Crystal  System  Theory  Remark  Hf 4f7/2 core-level binding energy (CLBE, from the surface's pre-adsorption vacuum level, aligned to one measured peak) [eV]
OH-terminated m-HfO$_{2}$($\bar{1}$11) (terminal OH: 2.3 nm⁻², bridging OH: 2.3 nm⁻²)  surface Hf atom (bonded to 6 O, and to N of the adsorbate; 1.8 Å below the adsorbate-free surface's top heavy atom) beside intact adsorbed HNMe2, adsorbed at an areal density of 0.76/nm²  r²SCAN ΔSCF on r²SCAN+rVV10 geometries  its lab check passed, but had no case like this; its calibration, in a metal, may not carry over; less sure for a transition metal in a compound  21.45
α-cristobalite SiO$_{2}$(101) slab with single (Q3) silanols at a coverage of 4.9 nm⁻²  Hf atom (in C12H34HfN4; bonded to 4 N, and to O of the surface) of reacted Hf(NEtMe)4 (turned into C12H34HfN4 (with H2 from the slab, on O)), adsorbed at an areal density of 0.61/nm²  r²SCAN ΔSCF on r²SCAN+rVV10 geometries  its lab check passed, but had no case like this; its calibration, in a metal, may not carry over; other products may be lower; less sure for a transition metal in a compound  21.90